Formula	Symmetry	Case	Theory	Remark	Result
ZnGa₄Al₅(110) surface	No. 10	6.1 Å slab	HSEsol	doubtful	density of states N(E) averaged over approximately E_F ± 0.2 eV 0.354 states/eV per atom
NiNbO₄	No. 109	neutral O-site vacancy (V_O) (next to 1 Nb and 2 Ni), calculated in a cell of 36 atoms	r2SCAN+rVV10	-	total magnetization of the cell 8 Bohr magnetons; highest spin magnetic moment among all atomic sites 1.426 Bohr magnetons
GeSi₅(10-11) surface	No. 155	film thickness: 11.1 Å, termination: H	SCAN	-	E_vac − E_VBM 4.86 eV
ordered AlP₀.₅As₀.₂₅Sb₀.₂₅(11-20) surface	No. 156	10.0 Å slab	HSE06 hybrid DFT	-	CBM depth below vacuum 3.71 eV
Y₂Ni₆B(111) surface	No. 225	4.5 Å slab	r2SCAN+rVV10	-	γ_surf 1.64 J/m²
CaCu₄Al₇Pb	No. 1	distant pair	DFT (PBEsol)	doubtful: the cells may differ in a second way, such as a distortion that only some of them made, so their differences needn't come from the stated change	density of states N(E) averaged over approximately E_F ± 0.4 eV 0.292 states/eV per atom
Ca₂CdAsSb(100) surface	No. 36	8.8 Å slab	DFT (PBEsol)	-	CBM depth below vacuum 3.10 eV
Hf3ZrSe7Te	P3m1	-	optB86b-vdW	-	density of states N(E) averaged over approximately E_F ± 0.4 eV 0.192 states/eV per atom